Calculated properties

According to r2SCAN, AgGaSn (P4/nmm) has an electrons per atom (filled shells, Ag 4d) of 9.7, a band centre from the Fermi level (filled shells, Ag 4d) of -5.48 eV, an electrons per atom (filled shells, Ga 4s) of 1.3, a band centre from the Fermi level (filled shells, Ga 4s) of -5.89 eV, an electrons per atom (filled shells, Ga 4p) of 2.0 and a band centre from the Fermi level (filled shells, Ga 4p) of -4.02 eV.

At the r2SCAN level, Mg₅In₂Ga₂ (Cmce) shows a states at the Fermi level of 0.42 per eV per atom.